Calculated properties

Calculations on Mn2Pd3Au2 (C2/m, No. 12) with DFT (r2SCAN) yield a size of the Au NMR quadrupolar coupling CQ of 71.7 MHz and an Au NQR frequency ν_NQR (highest line) of 41.0 MHz.